Calculated properties

Within r2SCAN, Al6Sb5As (P-62m) is found to have an atomic volume of 23 Å³/atom.
Hg2Zn3S4Se (Cm) was studied in r2SCAN+D4, where its average electron effective mass equals 0.12 mₑ.
Within PBEsol, cubic SrGeF6 (strontium hexafluorogermanate) (Fm-3m) is found to have a theoretical smallest direct gap of 6.280 eV.
The (10-10) surface of hexagonal GdAgSi (P-62m) (thickness t = 18.1 Å) was studied in HSEsol, where its density of states within about 0.2 eV of the Fermi energy equals 0.132 states/eV per atom, its spin polarization around the Fermi energy equals 33.34 % and its maximum atom-resolved spin moment equals 7.104 Bohr magnetons.
The (11-20) surface of Zn2In2O5 (R3m) (6.9 Å film) was studied in PBEsol+D3, where its γ_surf equals 1.2 J/m^2.
Within PET-OMat-S (machine-learned potential), the (0001) surface of rhombohedral Pt3Ag2 (R-3m) (thickness t = 11.7 Å) is found to have a γ_surf of 1.0 J/m^2.
Within optB86b-vdW, S incorporated on the O sublattice (S_O) (6-fold site) in trigonal Ba3SrTa2O9 (P-3m1) (1 in every 27 substituted) (remark: doubtful: it includes the strain energy of another functional's geometry) is found to have a substitutional energy of 2.7 eV.
The (001) surface of Pt5NiCu6 (Immm) (5.7 Å film) was studied in r2SCAN, where its net spin moment equals 0.1 Bohr magnetons per atom.
Within rev-vdW-DF2, a neutral In self-interstitial (In_i) in trigonal Sr9In3O2 (P-3m1) (supercell size: 28 atoms) is found to have a density of states within about 0.4 eV of the Fermi energy of 0.863 states/eV per atom.
Al incorporated on the Ga sublattice (Al_Ga) in tetragonal CaScGa (P4/nmm) (1 in every 8 substituted) was studied in r2SCAN, where its substitutional energy equals 0.9 eV.
Within PBEsol, a neutral Si antisite on the Ta site (Si_Ta) (5-fold site) in tetragonal Ta2VC2Si (I4mm) (supercell size: 30 atoms) is found to have a density of states within about 0.4 eV of the Fermi energy of 0.406 states/eV per atom.
Within EV93, a (001)-oriented slab of Ni2PtF8 (around 8 Å in thickness, indices relative to the ordered structure's axes, outermost F exchanged for H) is found to have a maximum atom-resolved spin moment of 1.751 Bohr magnetons.
Within BEEF-vdW, the (100) surface of tetragonal YRh2GaSi (P4/nmm) (thickness t = 4.1 Å) is found to have a work function Φ of 4.3 eV.
The (11-20) surface of hexagonal Hf4AuGaN2 (P-6m2) (thickness t = 8.0 Å) was studied in r2SCAN, where its γ_surf equals 2.0 J/m^2.
Within LDA, Sb incorporated on the Sn sublattice (Sb_Sn) (site 1 of 8) in trigonal AuCuSn2 (P3m1) (1 in every 24 substituted) is found to have a density of states within about 0.4 eV of the Fermi energy of 0.357 states/eV per atom.
Ac2PH2Br (P-3m1) was studied in HSE06, where its theoretical widest gap in the density of states around EF equals 2.282 eV and its theoretical HOMO-LUMO energy gap ΔEHL equals 2.282 eV.